Simulation summary

When CH3C(C)CHC(C)CH3 adsorbed on Ru(0001) is calculated with rev-vdW-DF2 (remark: this method missed its lab check), the energy of formation from CH₄(g) and H₂(g) is 4.64 eV.